{"formula": "AlBNAs", "sg": "R3m, #160", "case": "(0001) plane strained biaxially by -1.5%", "xc": "CHGNet 0.3.0 (machine-learned potential)", "lowest optical phonon frequency at Γ (imaginary shown as negative) [cm^-1]": 126.1}
{"formula": "Ba2ZnTeO6", "sg": "Fm-3m", "xc": "DFT-PBE", "lowest optical phonon frequency at Γ (imaginary shown as negative) [cm^-1]": 88.95}
{"formula": "HfWO5", "sg": "Pmn2_1, #31", "xc": "PET-MAD-S 1.6 (machine-learned potential)", "lowest optical phonon frequency at Γ (imaginary shown as negative) [cm^-1]": -50.53}
{"formula": "cadmium chloride", "sg": "R-3m, #166", "case": "(0001) plane strained biaxially by -1.5%", "xc": "DFT (LDA)", "lowest optical phonon frequency at Γ (imaginary shown as negative) [cm^-1]": 135.9}
{"formula": "Ni4InGaAl2", "sg": "Pmmm, #47", "xc": "PET-OMat-S (machine-learned potential)", "lowest optical phonon frequency at Γ (imaginary shown as negative) [cm^-1]": 87.06}
{"formula": "titanium monosilicide", "sg": "Cmmm, #65", "xc": "DFT (LDA)", "lowest optical phonon frequency at Γ (imaginary shown as negative) [cm^-1]": 131.8}
{"formula": "Sn3Si2", "sg": "R3m, #160", "xc": "PET-OMat-S (machine-learned potential)", "lowest optical phonon frequency at Γ (imaginary shown as negative) [cm^-1]": 24.49}
{"formula": "CaGa2P2", "sg": "P6_3/mmc, #194", "case": "+2.4% equibiaxial strain in (0001), other strain components zero", "xc": "CHGNet 0.3.0 (machine-learned potential)", "lowest optical phonon frequency at Γ (imaginary shown as negative) [cm^-1]": 30.94}
{"formula": "Cr4GaInC2", "sg": "P-6m2", "xc": "PET-OMat-S (machine-learned potential)", "lowest optical phonon frequency at Γ (imaginary shown as negative) [cm^-1]": 76.00}
{"formula": "Sc3AlO6", "sg": "R3, #146", "xc": "DFT-PBEsol", "lowest optical phonon frequency at Γ (imaginary shown as negative) [cm^-1]": 216.6}
{"formula": "marcasite-type OsP2", "sg": "Pnnm", "case": "+1.6% uniaxial strain along [010]", "xc": "DFT-PBEsol", "lowest optical phonon frequency at Γ (imaginary shown as negative) [cm^-1]": 154.2}
{"formula": "ScInGa2Se6", "sg": "P-3m1, #164", "xc": "DFT-PBE", "lowest optical phonon frequency at Γ (imaginary shown as negative) [cm^-1]": 16.02}